1. Si5C (I-4m2, No. 119), +2.25% biaxial strain in the (001) plane: LDA electronic density of states near the Fermi level (within about 0.2 eV) 0.043 states/eV per atom
2. MnRhPtZn (F-43m, No. 216): HSE06 electronic density of states near the Fermi level (within about 0.2 eV) 0.218 states/eV per atom, spin polarisation near the Fermi level -26.76 %, modulus of rigidity (Hill average) 80.29 GPa, VRH Young's modulus 208.4 GPa, elastic stiffness coefficient c11 242.4 GPa, elastic stiffness coefficient c12 136.8 GPa
3. RuPtAgAl3 (Amm2, No. 38): PBEsol electronic density of states near the Fermi level (within about 0.2 eV) 0.488 states/eV per atom, modulus of rigidity (Hill average) 55.68 GPa, VRH Young's modulus 149.2 GPa, free-carrier plasma energy averaged over all directions 4.365 eV, orientation-averaged ρλ product 12.54 10⁻¹⁶ Ω m², polycrystalline Poisson's ratio ν (Hill average) 0.340
4. CaAuAlSi2 (I-4m2, No. 119): LAK electronic density of states near the Fermi level (within about 0.2 eV) 0.185 states/eV per atom
5. Mg3YAu4 (P4/mmm, No. 123): r2SCAN electronic density of states near the Fermi level (within about 0.2 eV) 0.395 states/eV per atom
6. HfNi6Al (P-6m2, No. 187), on the lattice of HfNi6Sn: r2SCAN electronic density of states near the Fermi level (within about 0.2 eV) 1.000 states/eV per atom
7. scandium monotelluride (P63/mmc, No. 194), at 1.5 GPa: LDA electronic density of states near the Fermi level (within about 0.2 eV) 0.507 states/eV per atom
8. MgLa4Zn (P4/mmm): r2SCAN+D4 electronic density of states near the Fermi level (within about 0.2 eV) 1.224 states/eV per atom
9. SrMgSb (I4/mmm, No. 139), on the lattice of CaMgSb: PBEsol electronic density of states near the Fermi level (within about 0.2 eV) 0.282 states/eV per atom
10. YScPd2 (Fm-3m, No. 225): HSE06 electronic density of states near the Fermi level (within about 0.2 eV) 0.537 states/eV per atom, average electron speed at the Fermi level 7.499 10⁵ m/s, modulus of rigidity (Hill average) 27.84 GPa, VRH Young's modulus 76.57 GPa, elastic stiffness coefficient c11 153.8 GPa, elastic stiffness coefficient c12 76.22 GPa
11. LuHCl (R-3m): vdW-DF-cx electronic density of states near the Fermi level (within about 0.2 eV) 0.148 states/eV per atom
12. In4AlP4Bi (Imm2, No. 44): r2SCAN+SOC electronic density of states near the Fermi level (within about 0.2 eV) 0.014 states/eV per atom